We ran HSE06 on AsBrCdHg [P2/m] and found that its calculated least direct gap is 1.86 eV.
When LiEuF3 [P63/m] is calculated with r2SCAN, the density is 6.33 g/cm³, the energy above competing phases is 59 meV/atom and the cohesive energy is 4.94 eV/atom.
When TaTcP (tantalum technetium phosphide) [Pnma] is calculated with r2SCAN, the net moment is 0.00 μB/atom.
When MgZr2SiSb2 [P-4m2] is calculated with r2SCAN, the energy of formation is -0.41 eV/atom.
We ran r2SCAN on PRhSe [Pca2$_1$] (spin-restricted) and found that its density is 7.13 g/cm³ and its cohesive energy is 4.54 eV/atom. In the lab, PRhSe (pyrite type, P213) shows a density of 7.26 g/cm³ (298 K, ordered, X-ray density).
When Mo2Mn4AlSi [R-3m] is calculated with r2SCAN, the energy of formation is -0.09 eV/atom.
We ran r2SCAN+D4 on BiF$_5$ (bismuth fluoride) [P4bm] and found that its density is 5.46 g/cm³ and its energy above competing phases is 254 meV/atom. Experiment gives BiF5 (I4/m) a density of 5.55 g/cm³ (298 K).
When ordered Ba$_{0.5}$Sr$_{0.5}$PbO$_3$ [P2$_1$/m] is calculated with r2SCAN, the net moment is 0.00 μB/atom.
We ran PBE on CuLi$_5$O$_6$ [C2/m] and found that its net moment is 0.00 μB/atom.
We ran DD-r2SCANH with spin-orbit coupling on Cs$_2$AgTaSe$_4$ (cesium silver tantalum selenide) [C2] and found that its excess of the least direct gap over the band gap by DD-r2SCANH is 0.10 eV.
We ran DD-r2SCANH with spin-orbit coupling on CsBiP2O7 [Cm] and found that its excess of the least direct gap over the band gap by DD-r2SCANH is 0.41 eV.
We ran r2SCAN+rVV10 on Rb2LiFeAs2 [P-4m2] and found that its net moment is 0.00 μB/atom.
We ran r2SCAN on Dy$_4$MgBi$_5$ intermetallic [R$\bar{3}$m] and found that its energy of formation is -0.88 eV/atom.
When Ca$_2$HgO$_6$Te [P$\bar{1}$] (gap: HSE06, wavelength: 589, thickness: 500) is calculated with r2SCAN, the calculated Kane energy of the transition across the least direct gap is 0.00 eV.
When Hf$_3$In intermetallic [R3m] is calculated with r2SCAN, the bulk modulus is 104 GPa.
We ran r2SCAN on Lu3NiAl3Ge2 [P-62m] and found that its net moment is 0.00 μB/atom.
When CaLaFeO$_4$ (calcium lanthanum iron oxide) [I4mm] is calculated with r2SCAN, the density is 5.47 g/cm³, the energy above competing phases is 51 meV/atom and the cohesive energy is 6.01 eV/atom.
When Cs$_3$MnO$_5$Se [P$\bar{1}$] is calculated with r2SCAN+U, the volume is 21.9 Å³/atom.
When AgBiSnSe$_3$ (silver bismuth tin selenide) [C2/m] is calculated with r2SCAN+rVV10, the volume is 25.3 Å³/atom.
We ran PBE on NiFeOF3 [Amm2] and found that its energy of formation is -1.69 eV/atom.
When EuMg(CO3)2 [R-3c] is calculated with r2SCAN, the density is 4.31 g/cm³, the energy above competing phases is 9 meV/atom and the cohesive energy is 5.91 eV/atom.
We ran r2SCAN on Be2GaPTe2 [P3m1] and found that its net moment is 0.00 μB/atom.
When CsAgCd$_3$Te$_4$ (cesium silver cadmium telluride) [C222] is calculated with r2SCAN+rVV10, the volume is 34.6 Å³/atom.
We ran PBE on SrRh intermetallic [Pm$\bar{3}$m] and found that its volume is 23.6 Å³/atom.